DFT results

crystal, system, theory, remark, share of the named motion in the band [%]
alpha-cristobalite SiO2 (101) surface carrying 4.9 × 10¹⁴ single silanols/cm², "band of the bend of OH bonded to Si (the higher in wavenumber of 2 such; one mode per cell) at the reacting site after the step B-O-H* + HfCl4 → B-O-HfCl3* + HCl (earlier: BCl3 binds at O-H and loses Cl as HCl, then H2O replaces the grafted group's Cl with OH, releasing HCl (twice)), cell covering 1.6 square nanometres", r2SCAN+rVV10, the product may have lower forms, 78